| Compound | Symmetry | System | Method | Remark | Top optical phonon [cm-1] |
|---|---|---|---|---|---|
| B2 PdCu | - | -1.5% biaxial strain in the (111) plane | HSE06 | without LO-TO splitting | 225 |
| Li2BeSiTe4 | I-4 | at 6 GPa | PBEsol | without LO-TO splitting | 531 |
| AlHfPtPd | No. 216 | - | SevenNet-l3i5 (machine-learned potential) | without LO-TO splitting | 204 |
| BaIrNiCu | No. 160 | -0.8% biaxial strain in the (0001) plane | PBEsol | without LO-TO splitting | 252 |
| Cs3PS3 | R3m | +1.5% uniaxial strain along [1-100], other dimensions held | r²SCAN | without LO-TO splitting | 445 |
| NbWO₅ | No. 38 | - | PET-MAD-S 1.6 (machine-learned potential) | without LO-TO splitting | 738 |
| ZnPbF₆ | No. 148 | - | AM05 | without LO-TO splitting | 493 |
| La2InNiB2N2 | P-4m2 | - | SevenNet-0 (machine-learned potential) | without LO-TO splitting | 1046 |
| BeAg₂TiSe₄ | No. 82 | at 1 GPa | CAM-B3LYP | without LO-TO splitting | 446 |
| Ga₂Se₂Te | No. 166 | +1% biaxial strain in the (0001) plane | r²SCAN+rVV10 | without LO-TO splitting | 231 |
| IrPd₃Al₄ | No. 123 | - | MACE-MPA-0 (machine-learned potential) | without LO-TO splitting | 347 |
| Sr₃AsIBr₂ | No. 123 | - | HSE06 | without LO-TO splitting | 155 |